First-principles data

Crystal & Space group & Method & Result \\
\hline
Ca2CuRh3O8 & Cm & r2SCAN & rms displacement along one axis at 298 K (Ca) 0.089 Å; rms displacement along one axis at 298 K (Cu) 0.093 Å; rms displacement along one axis at 298 K (Rh) 0.066 Å; rms displacement along one axis at 298 K (O) 0.083 Å \\
InAlS3 & Cmc21, No. 36 & r2SCAN+rVV10 & rms displacement along one axis at 298 K (In) 0.113 Å; rms displacement along one axis at 298 K (Al) 0.102 Å; rms displacement along one axis at 298 K (S) 0.098 Å \\
Bi2ZnMnO6 & R3, No. 146 & r2SCAN+U & rms displacement along one axis at 298 K (Bi) 0.083 Å; rms displacement along one axis at 298 K (Zn) 0.083 Å; rms displacement along one axis at 298 K (Mn) 0.065 Å; rms displacement along one axis at 298 K (O) 0.088 Å \\
Rb2Pt3S4 & Fmmm & r2SCAN+rVV10 & rms displacement along one axis at 298 K (Rb) 0.160 Å; rms displacement along one axis at 298 K (Pt) 0.117 Å; rms displacement along one axis at 298 K (S) 0.127 Å \\